HSE06 gives HoCo₃B₂ (P6/mmm, hexagonal) (+1.5% uniaxial strain parallel to [112̄0]) (remark: doubtful) a mean density of states in a window of roughly ±0.2 eV centred on EF of 0.171 states/eV per atom and an electron spin polarization in an energy window around EF of 8.60 %. BEEF-vdW gives Ba₂Ag₃Ga (Pmm2, orthorhombic) a mean density of states in a window of roughly ±0.2 eV centred on EF of 0.659 states/eV per atom. HSE06 gives HfZr₃In₂ (P3̄m1, trigonal) a mean density of states in a window of roughly ±0.2 eV centred on EF of 0.847 states/eV per atom. HSE06 gives MgYCu₂ (P6₃/mmc, hexagonal) a mean density of states in a window of roughly ±0.2 eV centred on EF of 0.670 states/eV per atom. LDA predicts that BaAu2Ga2 (I4/mmm) has a mean density of states in a window of roughly ±0.2 eV centred on EF of 0.564 states/eV per atom. HSE06 gives HfTiSi (I4/mmm, tetragonal) a mean density of states in a window of roughly ±0.2 eV centred on EF of 0.682 states/eV per atom. r²SCAN+SOC gives V₂TaNbC₄ (P2/m, monoclinic) a mean density of states in a window of roughly ±0.2 eV centred on EF of 0.404 states/eV per atom. HISS predicts that PtAu2Zn3 (P4/mmm) has a mean density of states in a window of roughly ±0.2 eV centred on EF of 0.212 states/eV per atom. r²SCAN+rVV10 gives CrNi₄ (I4/m, tetragonal) (at the lattice parameters of MoNi₄) a mean density of states in a window of roughly ±0.2 eV centred on EF of 1.300 states/eV per atom. GGA-PBEsol predicts that TaWPt₆ (P6̄m2, hexagonal) has a mean density of states in a window of roughly ±0.2 eV centred on EF of 0.427 states/eV per atom, a Hill shear modulus of 118.0 GPa, a Young's modulus (Voigt–Reuss–Hill average) of 313.1 GPa, an elastic modulus C11 of 493.7 GPa, an elastic modulus C12 of 218.9 GPa and an elastic modulus C13 of 201.7 GPa. HSE06 gives LaYInZn (F-43m) a mean density of states in a window of roughly ±0.2 eV centred on EF of 0.580 states/eV per atom and an average Fermi velocity of 4.047 10⁵ m/s. r²SCAN gives WCr₂ (Fd3̄m, cubic) a mean density of states in a window of roughly ±0.2 eV centred on EF of 1.370 states/eV per atom. vdW-DF-cx predicts that ZrTaSnSe₆ (P3m1, trigonal) has a mean density of states in a window of roughly ±0.2 eV centred on EF of 0.304 states/eV per atom. GGA-PBEsol gives MnHgSe₂ (R3̄m, rhombohedral) a mean density of states in a window of roughly ±0.2 eV centred on EF of 0.356 states/eV per atom, an average Fermi velocity of 3.438 10⁵ m/s, an electron spin polarization in an energy window around EF of -36.85 % and a max. atomic spin moment ms of 2.671 Bohr magnetons. r²SCAN gives ScCo₃Al₂ (P4/mmm, tetragonal) a mean density of states in a window of roughly ±0.2 eV centred on EF of 0.398 states/eV per atom. r²SCAN+rVV10 predicts that MgZrRu₄ (F4̄3m, cubic) has a mean density of states in a window of roughly ±0.2 eV centred on EF of 1.056 states/eV per atom. GGA-PBEsol gives Sc₂IrCu (Fm3̄m, cubic) a mean density of states in a window of roughly ±0.2 eV centred on EF of 0.590 states/eV per atom, an average Fermi velocity of 4.833 10⁵ m/s, an intraband plasma frequency ωp (isotropic average) of 4.888 eV and a (ρλ)_avg over directions of 10.93 10⁻¹⁶ Ω m². r²SCAN gives LaAu₂Ge₂ (I4/mmm, tetragonal) a mean density of states in a window of roughly ±0.2 eV centred on EF of 0.275 states/eV per atom, an intraband plasma frequency ωp (isotropic average) of 4.928 eV, a basal-plane Drude plasma energy ħω_p of 4.742 eV, an unscreened plasma frequency along c of 5.279 eV, a (ρλ)_avg over directions of 17.48 10⁻¹⁶ Ω m² and a bulk resistivity × MFP, basal plane of 19.23 10⁻¹⁶ Ω m². HSE06 predicts that RbIn₄ (I4/mmm, tetragonal) has a mean density of states in a window of roughly ±0.2 eV centred on EF of 0.308 states/eV per atom. MS0 predicts that IrSn₂ (Fm3̄m, cubic) has a mean density of states in a window of roughly ±0.2 eV centred on EF of 0.404 states/eV per atom and an average Fermi velocity of 7.988 10⁵ m/s. GGA-PBEsol predicts that YGaO2Te (P4mm) has a mean density of states in a window of roughly ±0.2 eV centred on EF of 0.145 states/eV per atom. r²SCAN gives Ta₂Nb₃CN₄ (P3m1, trigonal) a mean density of states in a window of roughly ±0.2 eV centred on EF of 0.282 states/eV per atom. r²SCAN gives MnNi₅P (P4/mmm, tetragonal) a mean density of states in a window of roughly ±0.2 eV centred on EF of 0.555 states/eV per atom, an electron spin polarization in an energy window around EF of 3.47 % and a max. atomic spin moment ms of 3.780 Bohr magnetons. LDA (VWN) predicts that Ta₄Rh (I4/m, tetragonal) has a mean density of states in a window of roughly ±0.2 eV centred on EF of 0.685 states/eV per atom. HSE06 gives NbWC (P4/nmm, tetragonal) a mean density of states in a window of roughly ±0.2 eV centred on EF of 0.422 states/eV per atom. GGA-PBEsol predicts that YZr2N3 (I4/mmm) (-1% biaxial strain in the (001) plane) has a mean density of states in a window of roughly ±0.2 eV centred on EF of 0.259 states/eV per atom, a strain energy of 4.535 meV/atom and a ⟨σ∥⟩ (tension positive) of -5.914 GPa. r²SCAN+rVV10 gives NiS₂ (P3̄m1, trigonal) a mean density of states in a window of roughly ±0.2 eV centred on EF of 0.389 states/eV per atom and an average Fermi velocity of 3.927 10⁵ m/s. r²SCAN+rVV10 gives Pt2CoAl (P4/mmm) a mean density of states in a window of roughly ±0.2 eV centred on EF of 0.458 states/eV per atom, an average Fermi velocity of 3.545 10⁵ m/s, an electron spin polarization in an energy window around EF of -56.36 % and a max. atomic spin moment ms of 1.984 Bohr magnetons. HSE06+D3(BJ) gives Ga₄BiSb₃ (I4mm, tetragonal) a mean density of states in a window of roughly ±0.2 eV centred on EF of 0.235 states/eV per atom. optB88-vdW gives Ti₂AgCuAl₂ (P6̄m2, hexagonal) a mean density of states in a window of roughly ±0.2 eV centred on EF of 0.997 states/eV per atom. vdW-DF2 predicts that BeZnSnPbBi₄ (I4̄, tetragonal) has a mean density of states in a window of roughly ±0.2 eV centred on EF of 0.271 states/eV per atom. GGA-PBEsol gives TiV₃C₂ (P3m1, trigonal) a mean density of states in a window of roughly ±0.2 eV centred on EF of 0.821 states/eV per atom, an intraband plasma frequency ωp (isotropic average) of 2.898 eV, a basal-plane Drude plasma energy ħω_p of 3.064 eV, an unscreened plasma frequency along c of 2.535 eV, a (ρλ)_avg over directions of 13.17 10⁻¹⁶ Ω m² and a bulk resistivity × MFP, basal plane of 11.83 10⁻¹⁶ Ω m².